DFT results

GGA-PBE gives AlIn3N4 in P3m1 (remark: doubtful: the cell and its end members may not have kept one structure) a ΔH_mix relative to AlN (P63mc) and InN (P63mc) of 94.53 meV/atom.